* NaIr(SO4)2 (C2/m): r²SCAN shifted to the HSE06 gap index of refraction at 32° to the a-axis for a wavelength of 589 nm 1.76, refractive index nb at 589 nm 1.79, n at 589 nm along the indicatrix axis 30° from the crystallographic c axis 1.79